Simulation summary

| formula | symmetry | case | method | average outward breathing displacement of the defect's nearest neighbours [Å] | maximum change in position of a host atom [Å] |
|---|---|---|---|---|---|
| CaZnTeO₅ | No. 15 | neutral antisite Zn on the Te sublattice (Zn_Te), supercell size: 32 atoms | DFT (r2SCAN) | 0.061 | 0.300 |
| Ti5Ru4Pd | P4/mmm | neutral Ti vacancy (site 2 of 3), 40-atom cell | DFT (r2SCAN) | 0.013 | 0.156 |